DFT results

Compound; Space group; Case; Method; Remark; Result
Ni6In2SnSb; P-6m2; (11-20) surface, 4.1 Å film; HSE06 hybrid DFT; -; work function Φ 4.4 eV
In5S7; C2/m; -; PET-MAD-S 1.6 (machine-learned potential); -; "G_H 22.50 GPa; polycrystalline Young's modulus (Hill) 57.22 GPa; polycrystalline Poisson's ratio ν (Hill average) 0.272; polycrystalline longitudinal sound velocity 3.870 km s⁻¹; isotropic aggregate V_S 2.167 km s⁻¹; θ_D^el 252.3 K"
MgY2N; P63/mmc; Co substituting for Mg, 1 in 8; r²SCAN+rVV10; doubtful: it includes the strain energy of another functional's geometry; substitution energy 1.1 eV
BaCu2Ga5; C2/m; -; PET-OMat-S (machine-learned potential); -; atomic volume 19 Å3/atom
Ti4InGeN2; P-6m2, hexagonal; -; PET-OMAD-S (machine-learned potential); -; "second-order elastic constant C44 103.6 GPa; polycrystalline Poisson's ratio ν (Hill average) 0.251; polycrystalline longitudinal sound velocity 6.463 km s⁻¹; isotropic aggregate V_S 3.725 km s⁻¹; θ_D^el 520.7 K"
VW2GeSi5; Fmm2; -; r2SCAN meta-GGA; -; "a 4.534 Å; b lattice parameter 13.61 Å; cell parameter along the c axis 7.841 Å; theoretical density 8.671 g/cm³; nearest-neighbor distance averaged over all atoms 2.581 Å; minimum nearest-neighbour distance 2.569 Å"
WMoCr(100) surface; P4/nmm, tetragonal; 6.1 Å film; HSE06 hybrid DFT; doubtful: it includes the strain energy of another functional's geometry; E_surf 3.8 J/m2
Sb6Se4Te5; C2/m, monoclinic; Br dopant on a Se site (3-fold site), 1 in 12; mBEEF; doubtful: it includes the strain energy of another functional's geometry; substitution energy -0.3 eV
MgNiZn11; P-1, triclinic; neutral O interstitial, 26-atom cell, from the pure elements; HSE06 hybrid DFT; doubtful: it includes the strain energy of another functional's geometry; formation enthalpy -1.6 eV
HfPd2P2; P-3m1, trigonal; neutral Pd vacancy defect, 30-atom cell, from the pure elements; HSE06 hybrid DFT; doubtful: it includes the strain energy of another functional's geometry; formation enthalpy 1.4 eV
Hf4AlC2Se; P-6m2, hexagonal; -; OFR2; -; density of states N(E) averaged over approximately E_F ± 0.4 eV 0.246 states/eV per atom
ordered GaP0.125As0.875; P2, monoclinic; Al dopant on a Ga site (site 3 of 4), 1 in 16; HSE06 hybrid DFT; doubtful: it includes the strain energy of another functional's geometry; substitution energy -0.3 eV